Simulation summary

Pd5Ag (space group P4/mmm) / PBEsol+DMFT / computed band gap Eg: 0.00 eV
WAlO4 (space group Cmmm, orthorhombic), (010) facet, slab thickness = 13.3 Å / optB86b-vdW (remark: doubtful: it includes the strain energy of another functional's geometry) / surface energy γ: 1.10 J m-2
Sr2MnFeO6 (space group P4/mmm), neutral O vacancy (next to 1 Fe and 1 Mn), 40-atom cell / HSE12s / total magnetization of the cell: 30 μ_B / largest single-site spin moment (m_max): 4.119 μ_B
CuB2SnO6 (space group P-1), neutral Cu-on-B antisite, 30-atom cell / HSE06 / computed HOMO-LUMO gap: 2.089 eV / total magnetization of the cell: 3 μ_B / largest single-site spin moment (m_max): 0.807 μ_B
Fe3Co3Ni4 (space group P3m1), Ru substituting for Fe (site 3 of 3), 11.1% Ru / MS0 / mean density of states in a window of roughly ±0.4 eV centred on EF: 0.766 states/eV per atom / spin polarisation of the electronic states near the Fermi level: -47.83 % / total magnetization of the cell: 45.33 μ_B / largest single-site spin moment (m_max): 2.707 μ_B
W3Si5C8 (space group Cm), neutral W vacancy (site 2 of 3), 32-atom cell, from the pure elements / r2SCAN / E_f: 1.97 eV
Ti2TaMo2 (space group R-3m, rhombohedral) / HSE06 / mean density of states in a window of roughly ±0.2 eV centred on EF: 0.773 states/eV per atom
Ca4MgSe5 (space group R-3m, rhombohedral), neutral Se vacancy (site 2 of 3), 40-atom cell, chemical potentials of the pure elements / r2SCAN / E_f: 5.14 eV
Y3PtIn5 (space group P31m), Ge substituting for In (9-fold site), 1 in 15 / r2SCAN / substitutional energy: -0.28 eV
Zr2TiMnS6 (space group R3, rhombohedral), neutral S vacancy (site 2 of 2), supercell of 30 atoms / PBEsol / average displacement of first-nearest-neighbor atoms away from the defect site: 0.250 Å / maximum host-atom displacement Δr_max: 0.379 Å
HgZn2S2Se (space group P3m1, trigonal), (11-20) facet, slab thickness = 7.9 Å / r2SCAN / ionization energy: 6.05 eV
FeCoPdNi (space group P4mm, tetragonal) / PBEsol / mean density of states in a window of roughly ±0.2 eV centred on EF: 1.025 states/eV per atom / average vF: 2.898 10⁵ m/s / spin polarisation of the electronic states near the Fermi level: -68.66 % / modulus of rigidity (Hill average): 99.44 GPa / polycrystalline Young's modulus (Hill): 258.5 GPa / C11: 407.7 GPa
InAl3P2Sb2 (space group P3m1, trigonal), neutral Sb on the In site, supercell of 32 atoms / DD-RSH-CAM / computed max. energy gap near EF: 0.341 eV / computed HOMO-LUMO gap: 0.341 eV
CrIr2 (space group Cmcm, orthorhombic), (001) facet, slab thickness = 6.4 Å / r2SCAN+rVV10 / surface energy γ: 3.10 J m-2
Zr4PtSi (space group P4/mcc, tetragonal) / r2SCAN+rVV10+SOC / mean density of states in a window of roughly ±0.4 eV centred on EF: 0.893 states/eV per atom
TaCrP (space group P-62m, hexagonal) / r2SCAN / K0: 274 GPa
PdAuAgSn2 (space group P3m1, trigonal) / r2SCAN-L / mean density of states in a window of roughly ±0.4 eV centred on EF: 0.336 states/eV per atom
RhCo3 (space group P63/mmc) / r2SCAN / computed band gap Eg: 0.00 eV
Hf4TiN5 (space group I4/m, tetragonal), (110) facet, slab thickness = 19.9 Å / r2SCAN / nearest-neighbor distance averaged over all atoms: 2.181 Å / distance between the top and bottom atomic planes of the slab: 18.96 Å / minimum nearest-neighbour distance: 2.079 Å
HfCo2Al5 (space group I4/mmm), (100) surface, 9.8 Å film / PBEsol / electron work function: 4.52 eV
InGa3Se2S2 (space group P-3m1, trigonal), neutral Ga vacancy (next to 1 In and 3 S), 48-atom cell, chemical potentials of the pure elements / r2SCAN+rVV10 (remark: doubtful: it includes the strain energy of another functional's geometry) / E_f: 2.69 eV
In7P2As2Sb3 (space group Cm, monoclinic), Bi dopant on an As site (site 2 of 2), 1 of 6 replaced / PBEsol / substitutional energy: 0.63 eV
SnGe6Se3S2Te2 (space group Imm2, orthorhombic) / r2SCAN / V/N: 24.8 Å³ per atom
Na3AlAs2 (space group Ibam, orthorhombic), neutral As vacancy, 48-atom cell, chemical potentials of the pure elements / PBEsol / E_f: 2.64 eV
Mn3Fe2Co2 (space group R3m), (11-20) surface, 3.6 Å film / PBEsol (remark: doubtful) / electron work function: 4.16 eV
CaMgGe (space group P4/nmm, tetragonal) / r2SCAN+rVV10 (remark: doubtful: it includes the strain energy of another functional's geometry) / enthalpy of formation: -0.63 eV per atom
ThIrBi, (110)-oriented film, ~7 Å thick / optB86b-vdW / electron work function: 3.78 eV
NpPd2Si2 (space group I4/mmm, tetragonal), (100) facet, slab thickness = 6.0 Å / rVV10 (remark: not the ground state; doubtful: it includes the strain energy of another functional's geometry) / surface energy γ: 1.66 J m-2
ZrTiSnS6 (space group P3m1, trigonal), Sc dopant on a Ti site, 1 of 4 replaced / HSE03 / computed HOMO-LUMO gap: 0.000 eV
Ni5Si (space group Cmmm, orthorhombic) / HSEsol / largest single-site spin moment (m_max): 0.793 μ_B
PbTiO3 (space group C2/c), Sb substituting for Pb (site 2 of 2), 1 in 8 / PET-OMAD-S (machine-learned potential) / substitutional energy: 0.26 eV
Sr2ZnSb2 (space group Ibam) / r2SCAN / V/N: 32.1 Å³ per atom